## Si3P2 [C2/m]
DFT (r2SCAN) results
cell volume per atom: 21.2 Å³/atom

## CoPS [Pca21]
DFT (r2SCAN) results
cell volume per atom: 13.2 Å³/atom